Cs–Ta pair (neutral atoms, isolated), lowest electronic state found, spin-unrestricted
functional: scalar-relativistic Hartree-Fock
remark: unlike r2SCAN's
net number of unpaired electrons at 0.45 Å: 2
net number of unpaired electrons at 0.6 Å: 2
net number of unpaired electrons at 2 Å: 6
net number of unpaired electrons at 2.6 Å: 6
net number of unpaired electrons at 2.8 Å: 6

K–Ir pair (neutral atoms, isolated), lowest electronic state found, spin-unrestricted
functional: scalar-relativistic r²SCAN
net number of unpaired electrons at 0.7 Å: 0.00
net number of unpaired electrons at 0.8 Å: 0.00
net number of unpaired electrons at 0.9 Å: 0.00
net number of unpaired electrons at 1 Å: 0.00
net number of unpaired electrons at 1.1 Å: 0.00
net number of unpaired electrons at 1.2 Å: 0.00

an isolated pair of neutral Cl and Fe atoms, lowest electronic state found, spin-unrestricted
functional: scalar-relativistic r²SCAN
net number of unpaired electrons at 1.8 Å: 3

an isolated pair of neutral Ge and Ru atoms, lowest electronic state found, spin-unrestricted
functional: scalar-relativistic Hartree-Fock
remark: unlike r2SCAN's
net number of unpaired electrons at 1.2 Å: 2
net number of unpaired electrons at 1.4 Å: 2

Ni–Cd pair (neutral atoms, isolated), lowest electronic state found, spin-unrestricted
functional: scalar-relativistic PBE0
remark: unlike r2SCAN's
net number of unpaired electrons at 0.3 Å: 2
net number of unpaired electrons at 1.8 Å: 2

Lu–Hf pair (neutral atoms, isolated), lowest electronic state found, spin-unrestricted
functional: scalar-relativistic r²SCAN
net number of unpaired electrons at 1.8 Å: 1
net number of unpaired electrons at 2 Å: 1
net number of unpaired electrons at 2.2 Å: 1
net number of unpaired electrons at 2.4 Å: 5

N–Sc pair (neutral atoms, isolated), lowest electronic state found, spin-unrestricted
functional: scalar-relativistic Hartree-Fock
remark: the basis may hold a barely bound electron too tightly; unlike r2SCAN's
net number of unpaired electrons at 0.5 Å: 2

Zn–Mo pair (neutral atoms, isolated), lowest electronic state found, spin-unrestricted
functional: scalar-relativistic r²SCAN
net number of unpaired electrons at 0.3 Å: 2
net number of unpaired electrons at 0.35 Å: 0.00
net number of unpaired electrons at 0.4 Å: 0.00
net number of unpaired electrons at 0.45 Å: 0.00
net number of unpaired electrons at 0.5 Å: 0.00
net number of unpaired electrons at 0.6 Å: 2

F–Cr pair (neutral atoms, isolated), lowest electronic state found, spin-unrestricted
functional: scalar-relativistic r²SCAN
net number of unpaired electrons at 0.125 Å: 3
net number of unpaired electrons at 0.15 Å: 3
net number of unpaired electrons at 0.2 Å: 1
net number of unpaired electrons at 0.25 Å: 1
net number of unpaired electrons at 0.3 Å: 1
net number of unpaired electrons at 0.35 Å: 1

Ni–Bi pair (neutral atoms, isolated), lowest electronic state found, spin-unrestricted
functional: scalar-relativistic r²SCAN
net number of unpaired electrons at 0.4 Å: 3
net number of unpaired electrons at 0.45 Å: 1
net number of unpaired electrons at 0.5 Å: 1
net number of unpaired electrons at 0.6 Å: 1
net number of unpaired electrons at 0.7 Å: 1
net number of unpaired electrons at 0.8 Å: 1

an isolated pair of neutral I and W atoms, lowest electronic state found, spin-unrestricted
functional: scalar-relativistic r²SCAN
net number of unpaired electrons at 0.4 Å: 1
net number of unpaired electrons at 0.6 Å: 1
net number of unpaired electrons at 0.7 Å: 1
net number of unpaired electrons at 0.8 Å: 1
net number of unpaired electrons at 0.9 Å: 1
net number of unpaired electrons at 1 Å: 1

an isolated pair of neutral Re and Au atoms, lowest electronic state found, spin-unrestricted
functional: scalar-relativistic r²SCAN
net number of unpaired electrons at 1.6 Å: 4
net number of unpaired electrons at 1.8 Å: 4
net number of unpaired electrons at 2 Å: 6
net number of unpaired electrons at 2.2 Å: 6
net number of unpaired electrons at 2.4 Å: 6

an isolated pair of neutral Sc and Ta atoms, lowest electronic state found, spin-unrestricted
functional: scalar-relativistic PBE0
remark: unlike r2SCAN's
net number of unpaired electrons at 1.3 Å: 2
net number of unpaired electrons at 1.4 Å: 2
net number of unpaired electrons at 1.5 Å: 2
net number of unpaired electrons at 1.6 Å: 2

Ba–Ta pair (neutral atoms, isolated), lowest electronic state found, spin-unrestricted
functional: scalar-relativistic PBE0
remark: unlike r2SCAN's
net number of unpaired electrons at 2 Å: 1

He–Ar pair (neutral atoms, isolated), lowest electronic state found, spin-unrestricted
functional: scalar-relativistic r²SCAN
net number of unpaired electrons at 0.05 Å: 0.00
net number of unpaired electrons at 0.15 Å: 2
net number of unpaired electrons at 0.2 Å: 2
net number of unpaired electrons at 0.25 Å: 0.00
net number of unpaired electrons at 0.3 Å: 0.00
net number of unpaired electrons at 0.35 Å: 0.00

Fe–Rb pair (neutral atoms, isolated), lowest electronic state found, spin-unrestricted
functional: scalar-relativistic r²SCAN
net number of unpaired electrons at 2 Å: 3
net number of unpaired electrons at 2.2 Å: 3
net number of unpaired electrons at 2.4 Å: 3

Be–Si pair (neutral atoms, isolated), lowest electronic state found, spin-unrestricted
functional: scalar-relativistic ωB97M-V
remark: unlike r2SCAN's
net number of unpaired electrons at 0.5 Å: 0.00
net number of unpaired electrons at 1.2 Å: 0.00

As–Tc pair (neutral atoms, isolated), lowest electronic state found, spin-unrestricted
functional: scalar-relativistic LDA
remark: unlike r2SCAN's
net number of unpaired electrons at 0.3 Å: 2
net number of unpaired electrons at 0.5 Å: 0.00
net number of unpaired electrons at 1.3 Å: 0.00
net number of unpaired electrons at 2 Å: 2
net number of unpaired electrons at 2.2 Å: 2

O–Mo pair (neutral atoms, isolated), lowest electronic state found, spin-unrestricted
functional: scalar-relativistic LDA
remark: unlike r2SCAN's
net number of unpaired electrons at 0.15 Å: 0.00
net number of unpaired electrons at 0.8 Å: 0.00
net number of unpaired electrons at 1.5 Å: 2

N–Na pair (neutral atoms, isolated), lowest electronic state found, spin-unrestricted
functional: scalar-relativistic ωB97M-V
remark: unlike r2SCAN's
net number of unpaired electrons at 1.4 Å: 0.00

an isolated pair of neutral Na and In atoms, lowest electronic state found, spin-unrestricted
functional: scalar-relativistic r²SCAN
net number of unpaired electrons at 1.1 Å: 2
net number of unpaired electrons at 1.2 Å: 2
net number of unpaired electrons at 1.3 Å: 2
net number of unpaired electrons at 1.4 Å: 2
net number of unpaired electrons at 1.5 Å: 2
net number of unpaired electrons at 1.6 Å: 2

Ge–In pair (neutral atoms, isolated), lowest electronic state found, spin-unrestricted
functional: scalar-relativistic r²SCAN
remark: the basis may hold a barely bound electron too tightly
net number of unpaired electrons at 0.45 Å: 1

Be–Cr pair (neutral atoms, isolated), lowest electronic state found, spin-unrestricted
functional: scalar-relativistic Hartree-Fock
remark: unlike r2SCAN's
net number of unpaired electrons at 1.2 Å: 4
net number of unpaired electrons at 1.6 Å: 6

an isolated pair of neutral Sn and Tl atoms, lowest electronic state found, spin-unrestricted
functional: scalar-relativistic r²SCAN
net number of unpaired electrons at 1.6 Å: 1
net number of unpaired electrons at 1.8 Å: 1
net number of unpaired electrons at 2 Å: 1
net number of unpaired electrons at 2.2 Å: 3
net number of unpaired electrons at 2.4 Å: 3
net number of unpaired electrons at 2.6 Å: 3

an isolated pair of neutral Al and Ge atoms, lowest electronic state found, spin-unrestricted
functional: scalar-relativistic Hartree-Fock
remark: unlike r2SCAN's
net number of unpaired electrons at 1.8 Å: 3

B–Tc pair (neutral atoms, isolated), lowest electronic state found, spin-unrestricted
functional: scalar-relativistic r²SCAN
net number of unpaired electrons at 0.4 Å: 0.00
net number of unpaired electrons at 0.45 Å: 0.00
net number of unpaired electrons at 0.5 Å: 0.00
net number of unpaired electrons at 0.6 Å: 0.00
net number of unpaired electrons at 0.7 Å: 0.00
net number of unpaired electrons at 0.8 Å: 0.00

Ni–Tl pair (neutral atoms, isolated), lowest electronic state found, spin-unrestricted
functional: scalar-relativistic r²SCAN
net number of unpaired electrons at 1.4 Å: 1
net number of unpaired electrons at 1.5 Å: 1
net number of unpaired electrons at 1.6 Å: 1
net number of unpaired electrons at 1.8 Å: 1
net number of unpaired electrons at 2 Å: 1
net number of unpaired electrons at 2.2 Å: 1

an isolated pair of neutral Ca and Co atoms, lowest electronic state found, spin-unrestricted
functional: scalar-relativistic r²SCAN
net number of unpaired electrons at 1.8 Å: 1

Ga–Cd pair (neutral atoms, isolated), lowest electronic state found, spin-unrestricted
functional: scalar-relativistic LDA
remark: unlike r2SCAN's
net number of unpaired electrons at 1.4 Å: 1

an isolated pair of neutral Ar and Re atoms, lowest electronic state found, spin-unrestricted
functional: scalar-relativistic r²SCAN
net number of unpaired electrons at 0.3 Å: 1
net number of unpaired electrons at 0.35 Å: 1
net number of unpaired electrons at 0.4 Å: 1
net number of unpaired electrons at 0.45 Å: 1
net number of unpaired electrons at 0.5 Å: 1
net number of unpaired electrons at 0.6 Å: 1

Al–Sr pair (neutral atoms, isolated), lowest electronic state found, spin-unrestricted
functional: scalar-relativistic r²SCAN
net number of unpaired electrons at 0.5 Å: 1
net number of unpaired electrons at 0.6 Å: 1
net number of unpaired electrons at 0.7 Å: 1
net number of unpaired electrons at 0.8 Å: 3
net number of unpaired electrons at 0.9 Å: 3
net number of unpaired electrons at 1 Å: 3

Pd–Sb pair (neutral atoms, isolated), lowest electronic state found, spin-unrestricted
functional: scalar-relativistic Hartree-Fock
remark: unlike r2SCAN's
net number of unpaired electrons at 0.35 Å: 5
net number of unpaired electrons at 0.45 Å: 3
net number of unpaired electrons at 1.8 Å: 3
net number of unpaired electrons at 2 Å: 3